At the PET-OMat-S (machine-learned potential) level, an As1 Te3 Y4(100) slab (#139) (thickness t = 12.0 Å) shows a surface energy of 0.30 J/m².